Calculated properties

Formula  Space group  System  Functional  Result
GePb2Si2C4Sn  P1  +0.5% uniaxial strain along [001]  PET-MAD-S 1.6 (machine-learned potential)  lowest Γ-point phonon frequency excluding acoustic modes (imaginary reported as negative) 85.24 cm-1
Rb3YBr6  R-3  on the lattice of Rb3ScBr6  DFT-PBEsol  lowest Γ-point phonon frequency excluding acoustic modes (imaginary reported as negative) 33.02 cm-1; average high-frequency dielectric constant 2.898; orientationally averaged refractive index in the long-wavelength limit 1.702; birefringence (ne − no) 0.012
ε-Ti2N  P42/mnm  +1.5% uniaxial strain along [110]  DFT-HSE06  lowest Γ-point phonon frequency excluding acoustic modes (imaginary reported as negative) 69.59 cm-1
tetragonal Au4Ni3  #139  -  DFT-PBEsol  lowest Γ-point phonon frequency excluding acoustic modes (imaginary reported as negative) 47.63 cm-1
cubic HfPRh  #216  -  DFT-PBEsol  lowest Γ-point phonon frequency excluding acoustic modes (imaginary reported as negative) 213.6 cm-1; birefringence (ne − no) 0.000
rhombohedral GeY2  #166  -  rev-vdW-DF2  lowest Γ-point phonon frequency excluding acoustic modes (imaginary reported as negative) 130.0 cm-1
PtNiCuAl3  P4mm  -  DFT-PBEsol  lowest Γ-point phonon frequency excluding acoustic modes (imaginary reported as negative) 88.59 cm-1
HfZrPt2Ga4  Amm2  at 16 GPa  MACE-MPA-0 (machine-learned potential)  lowest Γ-point phonon frequency excluding acoustic modes (imaginary reported as negative) 83.46 cm-1